DFT results

According to r2SCAN+rVV10, one He atom on free-standing monolayer h-BN with a triangular nine-atom hole (six B and three N) whose 9 rim atoms each carry one H (at the transition state for passing through) has a largest displacement of an atom of the sheet of 0.08 Å, a deformation energy of the sheet of 0.01 eV and a net spin moment of 0.00 μB.

According to r2SCAN, interstitial Na in amorphous GeO₂ (charge: +1, configurational average over supercells) (remark: a learned potential made the glass) has a Bader charge of Na (at the start of migration) of 0.91 e, a net spin moment (at the start of migration) of 0 μB, a distance from Na to its nearest atom (at the start of migration) of 2.33 Å and a strain energy of the glass (at the start of migration) of 0.43 eV.

At the ωB97M-V//ωB97X-D3(BJ) level, the gas-phase dissociation SiMe3(iPr)⁺ → SiMe3⁺ + iPr (remark: not checked against measurements) shows a dissociation energy at 0 K of 1.28 eV.

At the transition-state theory on r2SCAN+rVV10 level, the reaction B-C + H2 → B-H + H-C of one molecule with one B-C bond in a-SiBCN containing 8 at.% H (Si₂₈B₂₄N₅₄C₈H₁₀ cell) (one site selected for low TS energy, d(B–C) = 1.72 Å, attacked B with 1 N and 2 C neighbors, leaving C with 4 B, ∠B–C–B = 87°, 109°, 119° from the attacked bond) (remark: not checked against measurements; the glass is a bond-switching model; other bonds change too; no tunnelling or back reaction) shows a log10 of the prefactor in s⁻¹ (including the zero-point term, 25 °C) of 8.6, a log10 of the prefactor in s⁻¹ (including the zero-point term, 400 °C) of 9.1 and a log10 of the prefactor in s⁻¹ (including the zero-point term, 900 °C) of 9.0.